Computed values

We ran r²SCAN+rVV10 on Sr3Te2Se (P-3m1) (at 300 K) and found that its lattice thermal conductivity within one 100 nm grain (a) is 4.5 W/(m K), its lattice thermal conductivity within one 100 nm grain (b) is 4.5 W/(m K) and its lattice thermal conductivity within one 100 nm grain (c) is 4.9 W/(m K). When Ti2Pt2InSb (I-42d) (at 300 K) is calculated with r2SCAN, the lattice thermal conductivity is 14 W/(m K), the isotopically pure lattice thermal conductivity is 14 W/(m K), the lattice thermal conductivity in 100 nm grains is 6.2 W/(m K), the lattice thermal diffusivity is 6.9 mm²/s, the isochoric heat capacity is 1.97 MJ/(m³ K) and the heat capacity weighted anharmonic linewidth percent of frequency is 0.59. When ZnPdScO4 (C2/c) (at 600 K) is calculated with r2SCAN, the frequency below which heat is carried in 100 nm grains (50%) is 80 cm-1 and the frequency below which heat is carried in 100 nm grains (90%) is 214 cm-1. When Ag2CdSiTe2Se2 (Fmm2) is calculated with r²SCAN+rVV10, the mean on site force constant (Ag) is 54 N/m, the mean on site force constant (Cd) is 69 N/m, the mean on site force constant (Si) is 196 N/m, the mean on site force constant (Te) is 123 N/m and the mean on site force constant (Se) is 123 N/m. We ran HSE06+SOC on conduction electrons in Ag6SeSF2 (P1) and found that its highest power factor over relaxation time (300 K) is 4.1 ×10¹⁰ W/(m K² s), its highest power factor over relaxation time (600 K) is 13 ×10¹⁰ W/(m K² s) and its highest power factor over relaxation time (900 K) is 23 ×10¹⁰ W/(m K² s). We ran HSE06+SOC on p-type carriers in Y4Al4O11 (P1) and found that its Seebeck coefficient at 900 K (doping 1e+18 per cm³) is 669 μV/K, its Seebeck coefficient at 900 K (doping 1e+19 per cm³) is 471 μV/K, its Seebeck coefficient at 900 K (doping 1e+20 per cm³) is 273 μV/K and its Seebeck coefficient at 900 K (doping 1e+21 per cm³) is 87 μV/K. We ran r²SCAN+SOC on holes in Na8SnSi6O18 (R-3m) (remark: The holes are so heavy that they may hop rather than move in bands, which the calculation assumes) and found that its Seebeck coefficient at 600 K (doping 1e+18 per cm³) is 859 μV/K, its Seebeck coefficient at 600 K (doping 1e+19 per cm³) is 661 μV/K, its Seebeck coefficient at 600 K (doping 1e+20 per cm³) is 462 μV/K and its Seebeck coefficient at 600 K (doping 1e+21 per cm³) is 264 μV/K. We ran r²SCAN+U on Cr2(PO4)(P2O7) (C2/c) and found that its rms displacement at 298 K (Cr, a) is 0.063 Å, its rms displacement at 298 K (Cr, b) is 0.062 Å, its rms displacement at 298 K (Cr, c) is 0.060 Å, its rms displacement at 298 K (P, a) is 0.065 Å, its rms displacement at 298 K (P, b) is 0.062 Å and its rms displacement at 298 K (P, c) is 0.064 Å. When conduction electrons in La2Zn6Ge3 (P-62m) is calculated with HSE06+SOC, the Seebeck coefficient at 600 K (doping 1e+18 per cm³) is -44 μV/K, the Seebeck coefficient at 600 K (doping 1e+19 per cm³) is -44 μV/K, the Seebeck coefficient at 600 K (doping 1e+20 per cm³) is -48 μV/K and the Seebeck coefficient at 600 K (doping 1e+21 per cm³) is -36 μV/K. When conduction electrons in Sr4Nb2O9 (P63/m) is calculated with HSE06+SOC, the highest power factor over relaxation time (300 K) is 4.7 ×10¹⁰ W/(m K² s), the highest power factor over relaxation time (600 K) is 8.5 ×10¹⁰ W/(m K² s) and the highest power factor over relaxation time (900 K) is 8.5 ×10¹⁰ W/(m K² s). When p-type carriers in CoSi3P3 (P21) is calculated with r²SCAN+SOC (remark: The undoped crystal's own electrons and holes change the coefficient by 10 μV/K or more up to 10¹⁸ per cm³ at 900 K, and the second set's often at heavier doping and lower temperature too. Those values hang on the gap, and on giving electrons and holes the same relaxation time. r2SCAN usually makes a gap too narrow. HSE06 gives these bands a gap of 1.87 eV), the highest power factor over relaxation time (300 K) is 17 ×10¹⁰ W/(m K² s), the highest power factor over relaxation time (600 K) is 22 ×10¹⁰ W/(m K² s) and the highest power factor over relaxation time (900 K) is 24 ×10¹⁰ W/(m K² s). When PaS2I (Pmmn) (at 300 K) is calculated with r²SCAN+rVV10, the lattice thermal conductivity (a) is 6.2 W/(m K), the lattice thermal conductivity (b) is 4.3 W/(m K) and the lattice thermal conductivity (c) is 0.99 W/(m K).